Computed values

Compound	Method	Remark	Result
a Σ11(113) grain boundary in Rh with Si for its roomy atom	r2SCAN (CP2K, on a learned potential's structure, mesh ang: 28, transmission mesh ang: 130)	-	specific resistance 0.509 fΩ m²
oxygen on a monolayer of Al on W(110)	r2SCAN (VASP, free layers: 2, k points: 12, layers: 6, spin orbit: False)	-	O adsorption energy at 1/4 ML -4.73 eV; O adsorption energy from 1/4 to 1/2 ML -4.36 eV
a Σ3(112) grain boundary in W with P in hole 2	r2SCAN (CP2K, on a learned potential's structure, mesh ang: 28, transmission mesh ang: 130)	-	specific resistance 1.742 fΩ m²
B for Si in plane 3 (site 4, with 4 Si as neighbours) at a contact of amorphous Ti0.50Si0.50 on Si, sample 14	r2SCAN (our DFT code, on VASP's structure, k points: 4)	-	segregation energy from the bulk -0.52 eV; shift of the electron barrier 0.300 eV
Ga_Ge at the a-Ti0.50(Si,Ge)0.50/Si0.5Ge0.5 contact (plane 5, site 3, 1 Ge + 3 Si neighbours, sample 4)	HSE06 with spin–orbit coupling	-	segregation energy from the bulk -0.48 eV; shift of the electron barrier 0.774 eV
N migrating along C-O-Si⁴⁺ (C substituting for Si⁴⁺) in amorphous SiO2 (model A, across 2, Si-O-Si bond angle 123°)	r2SCAN (VASP, on a learned potential's structure, cutoff ev: 700)	-	formation energy relative to the atom in crystalline Si 1.67 eV
Sb-doped a-Ti0.33(Si,Ge)0.67/Si0.5Ge0.5 contact (sample 4, dopant on Ge site 4 in plane 3, next to 1 Ti, 1 Ge and 3 Si)	r2SCAN (our DFT code, on VASP's structure)	-	segregation energy from the bulk -0.36 eV; shift of the electron barrier -0.207 eV
oxygen on a monolayer of Pd on Ru(0001), after 30 L of O2 at 200 K	kinetic Monte Carlo on BEEF-vdW (VASP)	-	oxygen coverage 0.00 ML
amorphous Ti0.33(Si,Ge)0.67 contact to Si0.5Ge0.5 (sample 2) with one Ge atom in the film (site 1, coordinated to 1 Ti and 4 Ge) replaced by P	r2SCAN	-	volume added by the dopant -2.63 Å³; energy left once the dopant is taken out 0.00054 eV; volume change left once the dopant is taken out, in size 0.0075 Å³
Sn for Si in plane 1 (site 1, with 2 Ti and 5 Si as neighbours) at a contact of amorphous Ti0.62Si0.38 on Si, sample 2	r2SCAN	-	volume added by the dopant 16.5 Å³; energy left once the dopant is taken out 0.00056 eV; volume change left once the dopant is taken out, in size 0.0042 Å³
Si migration along O-Si⁴⁺-O at the Si(001)/SiO2 interface (model A, around site 1, Si-O-Si angles 118° and 132°)	HSE06	-	formation energy relative to the atom in crystalline Si 4.81 eV; energy change in the hop -0.910 eV; migration barrier 0.85 eV
O_ads on Co(0001) (O2 dose 3 L, dosing temperature 300 K)	kinetic Monte Carlo on the mean of r2SCAN and BEEF-vdW	a bulk oxide is more stable	oxygen coverage 0.31 ML
Ga_Si at the a-Ti0.33Si0.67/Si contact (plane 2, site 2, 4 Si neighbours, sample 4)	HSE06 with spin–orbit coupling	-	segregation energy from the bulk -0.69 eV; shift of the electron barrier 0.474 eV
O2 on Os(0001) at zero precoverage	HSE06 (VASP)	-	O2 dissociation barrier 0.10 eV; O2 dissociative adsorption energy -4.60 eV; work function before O2 arrives 5.30 eV
Mo Σ7(123) GB with interstitial S at site 2	r2SCAN	-	segregation energy per defect -2.78 eV; excess volume 0.745 Å
Σ5(310) Cu tilt boundary decorated with S at the open substitutional site	r2SCAN (our DFT code, on a learned potential's structure, mesh ang: 28, transmission mesh ang: 130)	-	specific resistance 0.899 fΩ m²
P hopping along Si⁰-Si³⁺-O at a Si(110)/SiO2 interface, model C (entry 40: Si-Si 2.34 Å, Si-O-Si 140°)	PET-MAD (a learned potential)	-	migration barrier 2.02 eV
substitutional S on Si site 1 (2 Ge and 2 Si neighbors) in layer 1 of the a-Ti0.50(Si,Ge)0.50/Si0.5Ge0.5 interface (sample 11)	r2SCAN (VASP, relaxed)	-	segregation energy from the bulk -1.45 eV; shift of the electron barrier -0.107 eV; volume added by the dopant -0.559 Å³
a Σ19(331) grain boundary in Co with O for its roomy atom	r2SCAN (our DFT code)	-	specific resistance 0.743 fΩ m²
Σ19 grain boundary on the (331) plane of iridium with oxygen in interstitial hole 1	r2SCAN (our DFT code, on a learned potential's structure, mesh ang: 24)	-	segregation energy per defect -1.75 eV; boundary energy -0.22 J/m²
Cu Σ9(114) grain boundary (structure 2)	r2SCAN (our DFT code, on a learned potential's structure, mesh ang: 49)	-	boundary energy 0.782 J/m²
In_Si at the a-Ti0.50Si0.50/Si contact (plane 3, site 1, 4 Si neighbours, sample 7)	r2SCAN (VASP, unrelaxed, k points: 4, spin orbit: False)	-	segregation energy from the bulk -0.7 eV; shift of the electron barrier 0.423 eV
As_Si in the film at the a-Ti0.50Si0.50/Si interface (wide sample 9, site 1, coordination: 2 Ti, 2 Si)	r2SCAN	-	volume added by the dopant 1.06 Å³; energy left once the dopant is taken out 0.0025 eV; volume change left once the dopant is taken out, in size 0.89 Å³
Σ9(221) grain boundary in Cu with O at interstitial site 1 and S at the tight substitutional site	PET-MAD (a learned potential, grain ang: 14, relaxed ang: 10)	-	segregation energy per defect -0.54 eV; excess volume 1.29 Å